Calculated properties

OH-terminated α-cristobalite SiO₂(101) with 4.9 single Si-OH groups per nm², band of the scissor of CH2 bonded to two C (mixed with the bend of CH bonded to two C and Ir; C-C stretch of CH bonded to two C and Ir; 5 modes per cell) at the reacting site after the step O-H* + Ir(EtCp)(cod) → O-Ir(cod)* + EtCpH (cod = 1,5-cyclooctadiene), 1.6 nm² per periodic cell
functional: rev-vdW-DF2
remark: not checked against measurements; the product may have lower forms
I_IR per cell (E ⊥ surface): 6.1 km/mol

(0001)-oriented β-Si₃N₄ with 6.0 NH₂ and 6.0 NH surface species per nm², band of the symmetric N-H stretch of weakly hydrogen-bonded NH2 bonded to Si (5 modes per cell) at the reacting site before the step N-MoF5* + NH3 → N-MoF4(NH2)* + HF (earlier: MoF6 binds at N-H and loses F as HF; one surface proton had also moved), 1.5 nm² per periodic cell
functional: rev-vdW-DF2
remark: not checked against measurements
I_IR per cell (E ⊥ surface): 30 km/mol